At the DFT (PBEsol) level, Sn2Ge2RuP4 (P1) shows a mean atomic volume of 19.7 Å3/atom.
At the EAM (force field) level, MgAuPd2 (P4/mmm) shows a second-order elastic constant C44 of 58.38 GPa, a Poisson's ratio from the Hill-averaged bulk and shear moduli of 0.394, an isotropic aggregate V_P of 4.031 km/s, an aggregate shear-wave velocity V_S of 1.687 km/s and a Debye temperature from elastic constants of 223.0 K.
According to SOGGA11-X, ordered Cs0.25Rb0.75AsH (P1) (remark: doubtful: it includes the strain energy of another functional's geometry) has a CsAsH–RbAsH mixing energy (C2/m endmembers as reference) of 4.866 meV/atom.
At the PET-OMAD-S (machine-learned potential) level, Ta2NbGa2 (P4/mbm) shows a heat of formation of -0.34 eV/atom.
According to HISS, FeCoPt2Ni4 (C222) has a density of states within about 0.4 eV of the Fermi energy of 0.271 states/eV per atom, a spin polarization near E_F of -29.24 %, a maximum site-projected spin moment of 3.551 μ_B and a CoPtNi2–FePtNi2 mixing energy (I-4m2 endmembers as reference) of -9.734 meV/atom.
At the HSE06 hybrid DFT level, Sc2S2Te (P-3m1) shows a calculated E_g of 1.64 eV.
According to r2SCAN meta-GGA, RbLiTe (P-6m2) has a heat of formation of -1.21 eV/atom.
At the HSE06 hybrid DFT level, Rb4I3BrF4 (Amm2) ([001] axis strained by +1.5%, remaining dimensions unchanged) shows a calculated direct band gap of 2.752 eV.